TiTa3Nb2C3 (Cm) / DFT (PBEsol) / energy of formation -0.63 eV/atom
orthorhombic ordered SrHf0.5Ti0.5O3 (Pmm2, No. 25) / SevenNet-l3i5+D3(BJ) (machine-learned potential) / lowest optical phonon at the zone centre (negative if imaginary) -132.7 cm⁻¹
tetragonal Cd2 S3 Zn1 (I-4m2, No. 119), +3% (001) biaxial strain / AM05 / energy relative to the unstrained cell 7.652 meV/atom / mean in-plane stress, positive in tension 1.688 GPa
CdCl2 (cadmium(II) chloride), 2D form / PBE0@PBE / calculated smallest direct gap 6.165 eV
orthorhombic Ga2 Hf1 Mo2 Sc1 (Amm2, No. 38) / PET-OMAD-S (machine-learned potential) (remark: without LO-TO splitting) / top optical phonon 318 cm-1
orthorhombic As4 Mo2 Ta1 W1 (Pmm2, No. 25) / r2SCAN meta-GGA / energy of formation -0.26 eV/atom
LaLi2Al3 (P6/mmm) / DFT (PBEsol) / density 3.403 g/cm³ / mean distance to the nearest neighbour 2.774 Å / lattice constant a 5.500 Å / lattice constant c 4.353 Å / mean distance from the Li site to its 6 nearest neighbours 2.694 Å
orthorhombic ordered In0.5Ga0.5Te (I222, No. 23) / PET-OMAD-S (machine-learned potential) / volume 28.4 Å³/atom
orthorhombic ordered YAlGe0.5Si0.5 (Amm2, No. 38) / optB88-vdW / calculated band gap 0.00 eV
trigonal selenium, +0.8% (0001) biaxial strain / DFT-LDA / mean electron mass 0.07 m_e
orthorhombic ordered WTiSi1.5Ge0.5 (Pmm2, No. 25), +1% (010) biaxial strain / DFT (PBE) / density of states within about 0.2 eV of the Fermi level 0.426 states/eV per atom
Ga5AlP4As2 (P3m1) / DFT (PBEsol) / volume 21.6 Å³/atom
L12 ZrIr3 (Pm-3m, No. 221) / PET-OMat-S (machine-learned potential) / lowest optical phonon at the zone centre (negative if imaginary) 131.1 cm⁻¹
tetragonal Nb1 Ni4 (I4/m, No. 87) / DFT (PBEsol) / energy of formation -0.23 eV/atom
orthorhombic Se5 Ta1 V1 (Cmmm, No. 65) / DFT (PBEsol) / lowest optical phonon at the zone centre (negative if imaginary) -111.3 cm⁻¹
orthorhombic Hf2 K1 O6 Sc1 (Amm2, No. 38), at the lattice parameters of KScTi2O6 / TPSS / hole mass (harmonic mean over directions) 1.569 m_e